Calculated properties

DFT-r2SCAN predicts that Na2UO4 (space group Pbam, no. 55) has a rigidity modulus of 37 GPa and a Young's modulus of elasticity of 93 GPa.
DFT-r2SCAN gives a copper interstitial defect in LaPd2Pt3 (space group P6/mmm, no. 191) a change in the cell's net magnetic moment due to a single copper interstitial of 0.00 μ_B.
r2SCANh predicts that Ga24TiGe5O48 (space group P2/m, no. 10) has a theoretical bandgap energy of 4.05 eV.
DFT-r2SCAN gives ZnTiTa2O8 (space group P2, no. 3) a net spin moment of 0.00 μ_B/atom.
r2SCAN+rVV10 predicts that Cd2P2Se6 (space group R-3, no. 148) has a volumetric mass density of 5.09 g cm⁻³, an energy relative to the most stable decomposition products of -88 meV/atom and an atomization energy per atom of 3.01 eV/atom. Experiment gives Cd2P2Se6 (R-3) a density of 5.12 g/cm³ (rhombohedral, experimental).
DFT-HSE06 predicts that AlTaO4 (space group Cmmm, no. 65) has a theoretical bandgap energy of 3.49 eV.
DFT-r2SCAN predicts that the (001) surface plane of Hf3Co2Si3 (space group Cmcm, no. 63) has an E_surf of 2.28 J/m2.
r2SCAN0 gives Sc8TcSi7O28 (space group Cm) a volumetric mass density of 3.60 g cm⁻³ and an energy relative to the most stable decomposition products of 57 meV/atom.
DFT-r2SCAN predicts that Ir4Zn3Si (space group I4/mmm, no. 139) has an rms Fermi velocity of 9.79 10⁵ m/s, an a-axis plasma frequency of 6.72 eV, a ħω_p,b of 6.72 eV and an ωp (E ∥ c) of 6.32 eV.
DFT-r2SCAN gives ScTi2N3 (space group Immm, no. 71) a rigidity modulus of 190 GPa and a Young's modulus of elasticity of 461 GPa.
DFT-r2SCAN predicts that a silicon self-interstitial in CaF2-type CoSi2 (remark: with one Co atom pushed out of its site) has a relaxation volume of one Si interstitial of 15.1 Å^3.
DFT-r2SCAN predicts that CaPt3P (space group P4/nmm) has a ΔHf of -0.97 eV/atom.